Compound  Space group  System  Theory  Result
Li2 Mg1 Si1 Te4  I4̄  gap: HSE06, wavelength: 248, thickness: 500  r2SCAN meta-GGA  calculated Kane energy of the transition across the least direct gap 0.09 eV
K1 Te6 Y1 Zr2  P3̄1m  -  r2SCAN meta-GGA  calculated Kane energy of the transition across the least direct gap 2.12 eV
ordered MgTe₀.₅S₀.₅  P6₃/mmc  -  r2SCAN+rVV10  calculated Kane energy of the transition across the least direct gap 0.50 eV
FeGaRh2O6  R3  -  r2SCAN+U  calculated Kane energy of the transition across the least direct gap 0.04 eV; calculated height of the onset of absorption above the band gap 0.04 eV; birefringence at 589 nm 0.325; refractive index at 589 nm 3.58
ordered LiTa₀.₅Nb₀.₅O₃  R3  -  r2SCAN meta-GGA  calculated Kane energy of the transition across the least direct gap 0.35 eV
Mg1 Pb4 S4 Se1  I4/m  gap: HSE06, wavelength: 589, thickness: 500  r2SCAN+rVV10  calculated Kane energy of the transition across the least direct gap 0.90 eV
Ga1 N3  I4/mcm  -  r2SCAN meta-GGA  calculated Kane energy of the transition across the least direct gap 1.74 eV
CuNb2HS4  Pmma  -  r2SCAN meta-GGA  calculated Kane energy of the transition across the least direct gap 0.04 eV
Mo1 O8 Ti1 W1  P2₁  gap: HSE06, wavelength: 589, thickness: 500  r2SCAN+rVV10  calculated Kane energy of the transition across the least direct gap 0.03 eV
CdMnO3  Pnma  -  r2SCAN+U  calculated Kane energy of the transition across the least direct gap 0.00 eV; calculated height of the onset of absorption above the band gap 0.29 eV; birefringence at 589 nm 0.200; refractive index at 589 nm 2.62
Mo6 S8 Th1  R3̄  -  r2SCAN meta-GGA  calculated Kane energy of the transition across the least direct gap 0.35 eV
Ga1 H1 I1 P1  P3m1  -  r2SCAN meta-GGA  calculated Kane energy of the transition across the least direct gap 0.51 eV
Ga8 In4 Li6 S5 Se12 Zn2  P3m1  -  r2SCAN meta-GGA  calculated Kane energy of the transition across the least direct gap 1.89 eV
K2Te3  Pnma  -  r2SCAN+rVV10  calculated Kane energy of the transition across the least direct gap 0.00 eV
Cu4Ge2HI4Br  P3m1  -  r2SCAN meta-GGA  calculated Kane energy of the transition across the least direct gap 0.06 eV
Mg3 Se2 Te2  P2₁/c  gap: HSE06, wavelength: 589, thickness: 500  r2SCAN meta-GGA  calculated Kane energy of the transition across the least direct gap 0.10 eV